At the SG4 level, Sc2GeO5 in C2/c, no. 15 (under uniaxial strain of -1% in the [010] direction) shows an E(ε) − E(0) of 0.779 meV per atom and a uniaxial stress (+ tensile, − compressive) of -1.773 GPa.